DFT results

[DFT (r2SCAN)] Na3As-type rubidium arsenide (space group P6₃/mmc, no. 194): theoretical band gap = 0.17 eV
[PBE0@PBE] Ge₃SO₆ (space group Cmcm, no. 63): theoretical band gap = 4.69 eV